Simulation summary

According to DFT-PBEsol, Cd substituting for Zn in Ag9Zn2Ga in P4/mmm (1 in 4) has a DOS near EF (about ±0.4 eV) of 0.292 states/eV per atom.
According to MACE-MPA-0 (machine-learned potential), the (100) facet of TiAgAl2 in I-4m2 (3.9 Å film) has a surface energy γ of 1.42 J/m^2.
At the DFT-r2SCAN level, Pd incorporated on the Cu sublattice (6-fold site) in SrPtCu4 in P-6m2 (1 in 24) shows a lattice parameter a of 5.250 angstrom, a lattice constant c of 4.106 angstrom, an avg. dopant–NN distance (6 neighbors) of 2.566 angstrom and a relative change in volume per atom of 0.614 %.
At the DFT (LDA) level, a neutral Sn antisite on the Pb site in Pb2SnS2Te in P-3m1 (24-atom cell, from the pure elements) (remark: doubtful: it includes the strain energy of another functional's geometry) shows a formation enthalpy of 0.10 eV.
According to DFT-r2SCAN, AuAg5Zn6 in C2/m has an E_form of -0.07 eV atom⁻¹.
According to DFT-r2SCAN, the (100) surface of Sr2GaSbP in P21/m (13.9 Å film) has a surface energy γ of 0.35 J/m^2.
At the DFT-r2SCAN level, the (111) facet of Rb2MnI6 in Fm-3m (19.2 Å film) shows a maximum local spin moment of 3.654 μ_B.
According to PBEsol+DMFT, Zr2V3Mn in R-3m has a largest long-lived d-shell local moment in the paramagnetic state of 0.280 μ_B and a max. d-shell μ_inst of 1.996 μ_B.
At the DFT-PBEsol level, Se substituting for I in LiI in Fm-3m (1 in 27) shows a M_tot per cell of 1 μ_B and a maximum local spin moment of 0.197 μ_B.
At the DFT (LDA) level, Mo3VS5Se3 in P3m1 shows a DOS near EF (about ±0.4 eV) of 0.182 states/eV per atom, a spin polarization ratio near the Fermi energy of -9.76 % and a maximum local spin moment of 0.734 μ_B.
At the MACE-MPA-0 (machine-learned potential) level, ScHfRuCo in F-43m shows a Voigt–Reuss–Hill shear modulus of 76.07 GPa, a Hill-averaged Young's modulus of 196.2 GPa, an elastic stiffness constant C11 of 276.7 GPa, an elastic stiffness constant C12 of 94.29 GPa, an elastic stiffness constant C44 of 67.37 GPa and a Voigt-Reuss-Hill Poisson ratio ν_VRH of 0.289.
At the DFT-r2SCAN level, a neutral Au vacancy (site 1 of 2) in MgAu6In in P-6m2 (24-atom cell) shows a mean radial displacement of the defect's first coordination shell (positive outward) of -0.059 angstrom and a displacement d_max of the most displaced host atom of 0.128 angstrom.
According to DFT-PBEsol, a neutral Zr vacancy in HfZrBi in I4mm (27-atom cell, from the pure elements) has a formation enthalpy of 1.98 eV.
According to DFT-r2SCAN, Mn incorporated on the Cu sublattice in Ti4CuGaN2 in P-6m2 (1 in 4) has a lattice parameter a of 2.980 angstrom, a lattice constant c of 13.26 angstrom, an avg. dopant–NN distance (12 neighbors) of 2.875 angstrom and a relative change in volume per atom of 0.831 %.
At the DFT-r2SCAN level, Cu6Se3SCl4 in R3 shows an average volume per atom of 21.7 Å3/atom.
At the PET-OMat-S (machine-learned potential) level, CaMg2S3 in Immm shows an average volume per atom of 19.7 Å3/atom.
According to MACE-MPA-0 (machine-learned potential), a neutral native S interstitial in MgCd2Hg2S5 in Imm2 (30-atom cell, from the pure elements) has a formation enthalpy of 1.31 eV.
According to optB86b-vdW, a sheet of WMoSSe3 in P2/m (1 layer) (remark: doubtful) has an ionization energy of 5.37 eV.
According to MACE-MPA-0 (machine-learned potential), a neutral In-on-Pd antisite in Sc4RhPd2In in R-3m (32-atom cell, from the pure elements) has a formation enthalpy of 1.06 eV.
At the rVV10 level, Ni incorporated on the Sb sublattice in Sb2Se2Te in R-3m (1 in 26) (remark: doubtful: the moment doesn't fit the electron count, so bands are partly filled on this k-mesh) shows a M_tot per cell of 1.25 μ_B and a maximum local spin moment of 0.770 μ_B.
According to DFT-r2SCAN, Pd4Te in P-42_1c has a lattice parameter a of 5.450 angstrom, a lattice constant c of 5.780 angstrom, a mass density of 10.70 g/cm^3, an average distance from each atom to its closest neighbor of 2.597 angstrom and a minimum interatomic distance of 2.597 angstrom. In experiments on Pd4Te (primitive cubic), the density is 11.4 g/cm³ (pycnometry).
At the r²SCAN+D4 level, Sr2ZnO3 in Pnma shows a calculated largest gap near EF of 3.337 eV and a calculated HOMO-LUMO gap of 3.337 eV.
At the DFT-r2SCAN level, Al incorporated on the Ti sublattice in V2Ti2O7 in C2/m (1 in 6) shows a M_tot per cell of 11 μ_B and a maximum local spin moment of 1.597 μ_B.
According to TPSS, the (11-20) facet of Ba2SH2 in P-3m1 (8.9 Å film) has an E_vac − E_CBM of 1.19 eV.
At the MS2 level, Ir2Bi2TeS in P2_1 (remark: doubtful: it includes the strain energy of another functional's geometry) shows an energy relative to the composition-weighted average of IrBiTe and IrBiS in their P213 forms of 54.81 meV atom⁻¹.
At the DFT-PBEsol level, a neutral S vacancy in V2SiN2S2 in P-6m2 (28-atom cell, from the pure elements) shows a formation enthalpy of 2.45 eV.
According to DFT-r2SCAN, TaTiRu4Rh2Al4 in I4mm has a mass density of 9.366 g/cm^3, an average distance from each atom to its closest neighbor of 2.597 angstrom, a lattice parameter a of 4.321 angstrom, a lattice constant c of 17.98 angstrom, an average distance d_avg from Ti to the 14 nearest atoms of 2.826 angstrom and an average distance d_avg from Ta to the 14 nearest atoms of 2.828 angstrom.
According to DFT-HSE06, the (110) facet of Co5GaAl4 in P4/mmm (4.0 Å film) has a maximum local spin moment of 1.787 μ_B.
According to DFT-PBEsol, a neutral O vacancy in ScMnAsO in P4/nmm (32-atom cell, from the pure elements) has a formation enthalpy of 4.91 eV.
At the DFT-PBEsol level, Ag8Ga in I4/mmm shows an E_form of -0.02 eV atom⁻¹.
According to DFT-HSE06, the (110) facet of MgCdS2 in Pmc2_1 (14.1 Å film) has a surface energy γ of 0.47 J/m^2.
At the r²SCAN+D3(BJ) level, the (010) facet of BaIrO5 in P-1 (11.6 Å film) shows a DOS near EF (about ±0.2 eV) of 0.577 states/eV per atom.